{"compound": "rhombohedral MnTcO3", "space_group": "No. 161", "method": "r2SCAN+U", "energy change from FM to the most stable non-FM ordering [meV per magnetic atom]": -166}
{"compound": "orthorhombic K2CrS2", "space_group": "No. 72", "method": "r2SCAN+rVV10", "energy change from FM to the most stable non-FM ordering [meV per magnetic atom]": -144}
{"compound": "TiTaCo4Al2", "space_group": "R-3m", "method": "r²SCAN", "energy change from FM to the most stable non-FM ordering [meV per magnetic atom]": 46}
{"compound": "tetragonal Mn2NiGe", "space_group": "No. 123", "method": "r²SCAN", "energy change from FM to the most stable non-FM ordering [meV per magnetic atom]": -85}